DFT results

formula; space group; system; method; remark; theoretical band gap [eV]; observed
CdAl2SnO6; P-3m1, No. 164; biaxial ε∥ = +2%, (0001) plane; HSE06 hybrid DFT; -; 0.3; -
Hf4Co2NiPt; Pm, No. 6; external pressure of 5 GPa; OFR2; -; 0.0; -
Ni2GeS4; Fd-3m, No. 227; biaxial ε∥ = -1.5%, (001) plane; PBEsol+DMFT; -; 0.0; -
CsTiSe2; C2/c, No. 15; biaxial ε∥ = -3%, (100) plane; HSE06 hybrid DFT; -; 1.8; -
Hf2AuAs4; P-4m2; -; DFT (PBEsol); -; 0.0; -
Sc3Ir2Hg3; P-62m, No. 189; in the Sc3Ir2Ag3 lattice; HSE06 hybrid DFT; -; 0.0; -
BaSrCaRuO6; F-43m, No. 216; -; HSE12s; not the ground state; 0.0; -
IrCoNi2Al4; Pmm2, No. 25; -; HSE06 hybrid DFT; -; 0.0; -
YMn3Al9; C2/m, No. 12; -; HSE06 hybrid DFT; -; 0.0; -
SrFeCr2O8; P-3m1, No. 164; +2% strain along the [11-20] axis, no transverse cell relaxation; HSE06 hybrid DFT; -; 0.0; -
HfO2; Pmn21; -; LDA (VWN); -; 3.7; HfO2 (phase not stated): band gap = 6.0 eV (gate dielectric)
TiMoAs2; Pmc21, No. 26; uniaxial strain ε = +1% along [001]; WC; -; 0.0; -
Zr4Ti4Ag3Au; I4mm, No. 107; -; AM05; -; 0.0; -
Zr2TiS2Se4; P3m1, No. 156; biaxial ε∥ = -1%, (0001) plane; HSE06+D3(BJ); -; 0.4; -
In4SiS3; Cmmm; -; HISS+SOC; -; 0.0; -
La2CdPtO6; R-3, No. 148; uniaxial strain ε = +2.4% along [1-100]; SCAN; -; 2.2; -
Mg6Te5Se; C2/m, No. 12; [001]–[010] shear strain: +1.2%; M05; -; 2.0; -
Nb2MoO8; Cmm2, No. 35; -; PBEsol+U; -; 1.2; -
ordered Mg0.25Hg0.75S; R3m, No. 160; -; r2SCAN meta-GGA; -; 0.3; -
silver cyanide; R3m, No. 160; biaxial ε∥ = +1%, (11-20) plane; rev-vdW-DF2; -; 3.1; -
SbGaF6; R-3; -; GW (G0W0 from r2SCAN); -; 6.5; -
TiSHCl; R3m, No. 160; biaxial ε∥ = -0.8%, (0001) plane; r2SCAN+D3(BJ); -; 1.5; -
Pb2ZrHfO6; P4mm, No. 99; -; HSEsol; -; 3.1; -
Ni5AuIn2; I4/mmm, No. 139; in the CoNi5In2 lattice; DFT (PBEsol); -; 0.0; -